* InGaZnO₄ in the amorphous state, Zn atom (bonded to 5 O; 2.42 Å from the defect) at an O vacancy (charge +2; the missing O was bonded to 1 In and 3 Zn; nearest metals Zn at 2.0 Å, In at 2.2 Å, Zn at 2.4 Å, Zn at 2.7 Å and Zn at 3.3 Å): r2SCAN meta-GGA (remark: such values missed their lab check; a learned potential made the glass; includes a lasting rearrangement of the glass) C_Q (e²qQ/h) of ⁶⁷Zn -22.6 MHz, asymmetry parameter of the nuclear quadrupole interaction 0.45